Simulation summary

WMoCuAl5 (space group P4/mmm) / r²SCAN / D(E) averaged from about 0.4 eV below to about 0.4 eV above EF: 0.122 states/eV per atom
NbWHfTiO8 (space group Pm) / LDA / D(E) averaged from about 0.4 eV below to about 0.4 eV above EF: 0.402 states/eV per atom / ΔE_mix vs. Pm NbWTi₂O₈ and Pm NbWHf₂O₈: 4.493 meV per atom